Computed values

Bi₃GaS₃Te₃ (Pm, No. 6), +1.2% biaxial strain parallel to (001)
functional: r2SCAN+rVV10
E_onset (α = 10 μm⁻¹): 1.779 eV
reflectance R at λ = 589 nm: 47.47 %
optical constant n at 589 nm: 5.035
absorption index k at 589 nm: 1.387
optical constant n at 193 nm: 0.967
absorption index k at 193 nm: 1.554

S₂Ti (R-3m, No. 166), at p = 1 GPa
functional: rev-vdW-DF2
electronic density of states near the Fermi level (within about 0.2 eV): 0.180 states/eV per atom
mean carrier speed at the Fermi energy: 3.170 10⁵ m/s

Ag₃AuCo₃Rh (P-4m2, No. 115)
functional: BEEF-vdW
remark: doubtful: it includes the strain energy of another functional's geometry
formation energy from the elements: 0.39 eV per atom

BiCdInTe (R3m, No. 160)
functional: r2SCAN
formation energy from the elements: -0.30 eV per atom